First-principles data

At the DFT (PBEsol) level, hexagonal Ti4HgPbC2 (space group P-6m2, hexagonal) shows a volume per atom of 14.8 Å³/atom.
At the rSCAN level, the (1 1 0) cubic HfNiSi surface (space group F-43m, cubic) (d_slab = 10.1 Å) shows an E_vac − EF of 4.17 eV.